First-principles data

[r²SCAN] a-InGaZnO4 cooled at a rate of 270 × 10¹² K/s, In atom (bonded to 5 O at 2.09 to 2.20 Å), defect-free, melt-quenched sample 6 (remark: such values missed their lab check, which had only other elements; a learned potential made the glass): quadrupole coupling C_Q of ¹¹⁵In = 175 MHz, field-gradient asymmetry η = 0.63